Zn(C2H5)(hfac)* dissociation to Zn(C2H5)* + hfac* on the (111) face of rhodium, hfac: hexafluoroacetylacetonate
functional: optB88-vdW//rev-vdW-DF2
remark: this method puts whole depositions too far uphill
energy change of the surface reaction, each species adsorbed on its own: 0.14 eV

monoclinic RhZn13 in C2/m, #12, r2SCAN structure, axes c < b < a
functional: LAK + Boltzmann transport with a constant mean free path
remark: the same calculation in r2SCAN missed its lab check
Hall carrier concentration nH at 295 K (from the magnitude of the mean RH): 6.26 ×10²² cm⁻³
carrier Hall mobility normalised to a mean free path of 1 nm at 295 K: 0.614 cm²/Vs

adsorption system of ClF3 on hydroxylated HfO2(-111) (monoclinic phase), 2.3 terminal and 2.3 bridging OH nm^-2, coverage 0.76 per nm², reacted: split into F2Cl (on Hf) and F (on Hf), 1 Cl-F bond opened
functional: r2SCAN+rVV10
remark: not checked against measurements; other products may be lower
energy of reactive adsorption from the gas phase, negative for exothermic adsorption: -3.25 eV

ZrClBr + Cl channel of gas-phase ZrCl2Br dissociation
functional: B2GP-PLYP-D3(BJ)//ωB97X-D3(BJ)
remark: not checked against measurements
dissociation energy at 0 K: 5.27 eV

gas-phase reaction SeHCl → SeCl + H
functional: a collision-limit estimate on PBE0-D3(BJ)
remark: not checked against measurements
log10 of the upper-bound first-order rate constant (s⁻¹) in the high-pressure limit at 200 °C: -16.3
log10 of the upper-bound first-order rate constant (s⁻¹) in the high-pressure limit at 300 °C: -10.7
log10 of the upper-bound first-order rate constant (s⁻¹) in the high-pressure limit at 400 °C: -6.7

cubic indium monoarsenide in F-43m, #216, anti-phase boundary on the (110) plane, after sliding sideways from the ideal structure, under 3% compressive strain along the plane's normal, counting the work against that constant stress
functional: HSE06 on r2SCAN geometries
remark: not checked against measurements; the cell has little or no gap
planar fault energy: 446 mJ/m²

AlF3 in the amorphous phase, reaction Al(NMe2)* + F* + HNMe2(g) → Al(NMe2)2* + HF(g) at a top Al atom (originally bonded to 5 F), 1.39 nm² cell
functional: ωB97M-V//r2SCAN+rVV10
remark: not checked against measurements; one site of one small amorphous model
ligand-uptake reaction energy: 0.62 eV

amorphous SiO2 with 4.1×10¹⁴ OH/cm², reaction [C4H9O3P]H* + RuCp2 → [C4H9O3P]Ru(C5H5)* + CpH (RuCp2 = bis(cyclopentadienyl)ruthenium) at a full inhibitor layer of butylphosphonic acid (bound by BuPO3H2 + OH* → PC4H10O3* + H2O; 3.4 per nm²), 1.45 nm² cell, gas at 10 Pa
functional: transition-state theory on HSE06-D3(BJ)//r2SCAN+rVV10
remark: not checked against measurements; one patch of a glass that a learned potential made; the slab has a lower form; with estimated vibrations
Arrhenius activation energy at 250 °C, relative to the adsorbed state: 2.77 eV
log10 of the surface reaction rate constant relative to the adsorbed state, k in s⁻¹, T = 250 °C: -15.1
log10 of the reverse rate constant in s⁻¹ at 250 °C: 2.2
Arrhenius-form activation energy for release of the gaseous product from the surface at 250 °C: 0.90 eV
lg(k_des/s⁻¹) for gaseous product desorption, T = 250 °C: 8.9
log10 of the reactive sticking coefficient at 250 °C: -24.8

reaction 20 Mo(s) + Mo(CH2CHCH2)Cp(CO)2(g) → 10 Mo2C(s) + MoO2(s) + 5 H2(g)
functional: r2SCAN+rVV10//rev-vdW-DF2
remark: this method missed its lab check, putting depositions too far uphill
reaction energy from total electronic energies: -8.45 eV
reaction Gibbs energy at 200 °C with all gaseous species at partial pressures of 1 bar: -11.48 eV
reaction Gibbs energy at 300 °C with all gaseous species at partial pressures of 1 bar: -11.83 eV
reaction Gibbs energy at 400 °C with all gaseous species at partial pressures of 1 bar: -12.21 eV

gaseous GeCl2(SMe2), name: dichloro(dimethyl sulfide)germanium
functional: binary-encounter-Bethe (BEB) theory on Hartree-Fock orbitals with an ωB97M-V threshold
remark: not checked against measurements
maximum total electron-impact ionization cross section: 18.8 Å²
electron ionization (EI) cross-section peak energy: 67 eV

4H-carborundum in P63mc, #186, vanadium-on-C substitution, 4H polytype, quasi-cubic (k) C site, neutral, 3 unpaired electrons, V relaxed off the site, like an interstitial beside a vacancy, 1e20 defects/cm³, averaged over directions
functional: r2SCAN + T-matrix and Boltzmann transport
remark: this method missed its lab check; leaves out scattering by the defect's spin or reorientation
lattice thermal conductivity κL at 300 K in the mass-only approximation for defect scattering: 252 W/(m·K)
κ_lat at 300 K with the defect modeled as a pure force-constant perturbation: 202 W/(m·K)

the aqueous oxidation of the Ge-H bond of GeH(GeH3)2-H (a cluster model of germanium) by HOCl, 3 further explicit waters, etchant at 1 mol/L, one-step oxidation
functional: LC-ωPBE-D3(BJ)/SMD//B3LYP-D4
remark: this method missed its lab check; B3LYP-D4 and ωB97M-V disagree, so the saddle may be misplaced; ωB97M-V's barriers for Ge and SiGe are far above those from measured etch rates
effective activation Gibbs energy at 25 °C (maximum rise above the lowest preceding minimum, reactants included): 146.9 kJ mol⁻¹
log10 k (Eyring, per bond, k in s⁻¹, 25 °C, 1 M etchant): -12.9

beta-trisilicon tetranitride, Al(Si), charge -1, no free-carrier scattering, averaged over directions
functional: HSE06 (partly with r2SCAN force constants) + T-matrix and Boltzmann transport
remark: the same calculation in r2SCAN missed its lab check on dopants that give free carriers; the defect's scattering is probably a little low; this method makes the pure crystal's conductivity far too high; a defect's relative effect may be much too large
n_defect for a 10% reduction in κL at 300 K: 3.7e+19 per cm³
n_defect for a 50% reduction in κL at 300 K: 6.5e+20 per cm³

GaN(10-10), with one NH2 on each top Ga and one H on each top N, reaction N-H* + GaMe3 → N-GaMe2* + CH4 (first ligand exchange), 0.99 nm² cell
functional: ωB97M-V//r2SCAN+rVV10
remark: not checked against measurements
energy of adsorption before reaction, with negative values for bound states: -1.17 eV
energy of reaction between isolated reactants and isolated products: -1.30 eV
reaction energy at the most stable site found, from separated reactants to separated products: -1.77 eV
reaction energy from separated reactants to adsorbed products, before desorption: -1.51 eV
ΔE_des of the gaseous product: 0.21 eV

a free-standing (001) film of 6 cation layers cut from polar orthorhombic (Pca21) ZrO2, polar axis c, at +3% biaxial strain, bare, faces named by its polarization as cut
functional: r2SCAN+rVV10
remark: not checked against measurements; the film left that phase as it relaxed, and what it became depends on the search
mean cation Bader charge QB in cation layer 1 from the positively polarised surface: 2.58 e
mean cation Bader charge QB in cation layer 2 from the positively polarised surface: 2.66 e
mean cation Bader charge QB in cation layer 3 from the positively polarised surface: 2.67 e
mean cation Bader charge QB in cation layer 4 from the positively polarised surface: 2.67 e
mean cation Bader charge QB in cation layer 5 from the positively polarised surface: 2.66 e
mean cation Bader charge QB in cation layer 6 from the positively polarised surface: 2.58 e

the gas-phase dissociative electron attachment e⁻ + MoCl2I → MoClI⁻ + Cl
functional: B2GP-PLYP-D3(BJ)//ωB97X-D3(BJ)
remark: not checked against measurements
thermochemical threshold Eth(0 K): 1.38 eV

gaseous CoCl2(AsH3), name: (arsine)dichlorocobalt
functional: PBE0-D3(BJ)//ωB97X-D3(BJ)
remark: not checked against measurements
vertical IE: 9.22 eV
vertical electron affinity: 1.82 eV
AEA: 2.00 eV
anion vertical detachment energy: 2.23 eV

interstitial F at the Σ7 (321)[-111] symmetric tilt grain boundary in CsCl-type NiAl, one solute atom per 0.92 nm²
functional: DFT (r2SCAN)
remark: not checked against measurements
change in Griffith work of interfacial separation per solute atom (Rice-Wang, negative if embrittling), solute at the energetically preferred site on either fracture surface: -2.68 eV
change in work of separation per unit area (solute at its most stable site on either fracture surface): -0.47 J m⁻²
E(solute at its most stable site on either fracture surface) − E(solute on an interstitial site in bulk NiAl): -4.56 eV

orthorhombic Rh2Si in Pnma, #62, stoichiometric crystal
functional: PBEsol + transition-state theory with r2SCAN vibrations
remark: the same calculation in r2SCAN missed its lab check on diffusion in compounds; a lower path may exist
Arrhenius activation energy of the b-axis mass-transport diffusion coefficient of complete formula units (not a tracer coefficient) at 300 °C: 4.33 eV
lg(D∥b/(cm²/s)) for net, non-tracer transport of complete formula units, T = 100 °C: -57.5
lg(D∥b/(cm²/s)) for net, non-tracer transport of complete formula units, T = 300 °C: -37.2
lg(D∥b/(cm²/s)) for net, non-tracer transport of complete formula units, T = 400 °C: -31.5

organosilicate glass (SiCOH) with one methyl group to each Si (modelled as Si22C22O33H66), one He atom, at one cell's lowest site, centred 2.59 Å from the nearest atom of the undisturbed glass, closest contact He to H 2.62 Å
functional: r2SCAN+rVV10
remark: not checked against measurements; the glass is a bond-switching model
ΔE_sol (free gas → dissolved state, negative if exothermic): -0.03 eV
ZPE correction to the solution energy: 0.01 eV

interstitial oxygen in amorphous indium gallium oxide (In:Ga = 1:5), at a site where it rests at charge 0 as a peroxide ion, with O bonded to Ga at 1.85 Å, Ga at 2.34 Å, and O bonded to Ga at 1.96 Å, In at 2.18 Å
functional: DFT (r2SCAN)
remark: a learned potential made the glass; not checked against measurements, and a related check on crystals missed; the RPA puts such levels lower in energy; one site in one model; includes a lasting rearrangement of the glass
(0/2-) thermodynamic transition level below the conduction band edge: 1.29 eV

rhombohedral moly disulfide, As(Mo)
functional: hybrid DFT (HSE06)
remark: this method missed its lab check
upper limit of the stable charge-state range: 0.00 e

gas-phase dissociation GeCl3(NHMe) → GeCl2(NHMe) + Cl
functional: B2GP-PLYP-D3(BJ)//ωB97X-D3(BJ)
remark: not checked against measurements
dissociation energy at 0 K: 3.81 eV

coincidence interface of Si-terminated NiSi2(111) with N-terminated TiN(111), matched at 7:12 surface cells, rotated by 10.9°, TiN strained by -2.8% and -2.8%
functional: r2SCAN+rVV10
remark: the same calculation in r2SCAN missed its lab check; an idealized interface; a lower structure may exist; the parted face is only metastable
work of adhesion per unit area: 2.80 J m⁻²
W_sep for adhesive failure, both faces keeping their interfacial atoms: 3.22 J m⁻²